With DFT-r2SCAN, we obtain for MnNiPdAl (F-43m) an average net Bader charge per Mn atom of 0.74 e, an average net Bader charge per Ni atom of -0.82 e, an average net Bader charge per Pd atom of -1.61 e and an average net Bader charge per Al atom of 1.69 e.

Calculations on NbFeRuPt (Pmmm) with DFT-r2SCAN yield a niobium site moment of -0.38 μ_B, an iron site moment of 2.91 μ_B, a ruthenium site moment of 0.35 μ_B and a platinum site moment of 0.08 μ_B.